Computed values

1. one added water molecule (whole or as two hydroxyls) in amorphous In-Ga-Zn oxide (In:Ga:Zn = 1:3:6), at a site beside a void where it rests at charge 0 as two hydroxyls, with O bonded to Zn at 2.01 Å, Zn at 2.22 Å, In at 2.28 Å, and O bonded to Ga at 2.06 Å, In at 2.17 Å, In at 2.20 Å: DD-PBE0 (remark: a learned potential made the glass; not checked against measurements, and a related check on crystals missed; one site in one model) energy difference ΔE (two hydroxyls minus intact molecule) -0.60 eV
2. one added water molecule (whole or as two hydroxyls) in amorphous In-Ga oxide (In:Ga = 3:1), at a site beside a void where it rests at charge 0 as two hydroxyls, with O bonded to In at 2.15 Å, In at 2.24 Å, In at 2.39 Å, and O bonded to In at 2.24 Å, In at 2.27 Å: DD-PBE0 (remark: a learned potential made the glass; not checked against measurements, and a related check on crystals missed; one site in one model) energy difference ΔE (two hydroxyls minus intact molecule) -0.29 eV